Calculated properties

amorphous SiO$_2$/HfO$_2$ with a mixed-oxide dipole layer (50% Ag, 50% Ta) | DFT-r2SCAN (remark: a learned potential made the glass) | threshold shift: -0.775 V | added thickness: 2.64 Å | energy per cation from its crystalline oxide: 0.082 eV
ZnCl$_2$(110) (Pna2$_1$)/ZnGa$_2$O$_4$(111) (Fd-3m) | r²SCAN+rVV10 with HSE06 band edges | valence offset (film less substrate): -0.921 eV | conduction offset (film less substrate): 0.227 eV
W(110) on a CaF$_2$(110) (fluorite type) substrate | r²SCAN+rVV10 (remark: this method failed a lab check: a work of adhesion's change between two substrates) | work of separation: 0.730 J/m² | work of adhesion (at most twice the metal's surface energy): 0.726 J/m² | contact angle: 145 degrees
rhombohedral BaTiO3 (R3m) | DFT-r2SCAN | work of adhesion to Ag(001) by r2SCAN: 0.28 J/m²
ZrNbAl6 (Cmmm) | DFT-r2SCAN | bulk modulus: 123 GPa
Al$_6$Ge$_5$(11-20) (R-3c) contacted by Cu(100) (Fm-3m) | r²SCAN+rVV10 with HSE06 band edges (remark: this method failed a lab check: a barrier's change between two metals on one substrate) | electron barrier: 0.661 eV | hole barrier: 0.147 eV
film of SrTiO$_3$(100) (Pm-3m) on BaTiO$_3$(100) (Amm2) | r²SCAN+rVV10 | work of separation: 2.97 J/m² | shortest distance across: 1.92 Å | interface dipole: -2.76 eV
film of PtCoO$_2$(0001) (R-3m) on Nb$_3$Au(111) (Pm-3n) | r²SCAN+rVV10 | work of separation: 6.16 J/m² | shortest distance across: 2.52 Å | contact potential: 1.40 eV
film of Co$_2$MnSi(111) (Fm-3m) on CaF$_2$(111) (Fm-3m) | r²SCAN+rVV10 | shortest distance across: 2.06 Å | interface dipole: 1.15 eV
Fm-3m KH(100) on I-42d CuInSe2(110) | r²SCAN+rVV10 | work of separation: 0.612 J/m² | shortest distance across: 1.80 Å | interface dipole: -2.66 eV
film of Co$_2$MnGe(100) (Fm-3m) on SrZrO$_3$(010) (Pnma) | r²SCAN+rVV10 (remark: this method failed a lab check: work of separation) | work of separation: 2.56 J/m²
film of FeNi$_3$(100) (Pm-3m) on CaO(100) (Fm-3m) | r²SCAN+rVV10 (remark: this method failed a lab check: work of separation) | work of separation: 1.71 J/m²
PbHg$_3$CdZn$_4$Sn$_3$O$_{16}$ (P1) | r²SCAN, without spin-orbit coupling, averaged at 300 K, over all directions | mean hole mass: 5.37 mₑ
MgO(100) (Fm-3m)/OsSb$_2$(110) (Pnnm), fit 3 | r²SCAN+rVV10 with HSE06 band edges | valence offset (film less substrate): -1.55 eV | conduction offset (film less substrate): 4.25 eV
film of MgF$_2$(110) (P4$_2$/mnm) on CdCl$_2$(0001) (R-3m) | r²SCAN+rVV10 | work of separation: 0.213 J/m² | shortest distance across: 2.92 Å | interface dipole: 0.0788 eV
CaF$_2$(110) (Fm-3m)/In$_6$S$_7$(101) (P2$_1$/m) | r²SCAN+rVV10 with HSE06 band edges | valence offset (film less substrate): -4.97 eV | conduction offset (film less substrate): 3.82 eV